Simulation summary

Compound & Space group & System & Method & Remark & Result \\
\hline
zinc-blende GaP & F-43m & O on P's site next to O on P's site, charge -2, C1 symmetry, local vibrational mode: the 5th highest of 5, in a phonon gap & r²SCAN & the cell may be too small & angle of the motion from a ⟨110⟩ direction (for the defect's O with the longer distance to its nearest Ga) 14 degrees \\
zinc-blende indium(III) phosphide & F-43m & P-P pair (PIn–PIn), charge 0, C1 symmetry, local vibrational mode: the 12th highest of 15 found about its light atoms, shared by the defect's P and P, in a phonon gap & r²SCAN & further local modes may be missing & angle of the motion from a ⟨110⟩ direction (for the defect's P with the shorter distance to its nearest P) 15 degrees \\
bixbyite indium sesquioxide & - & Mo-O pair (Mo$_{\mathrm{In}}$–O$_{\mathrm{i}}$), charge 0, C1 symmetry, local vibrational mode: the highest of 6 & r²SCAN & - & angle of the motion from a ⟨110⟩ direction (for the defect's O) 17 degrees \\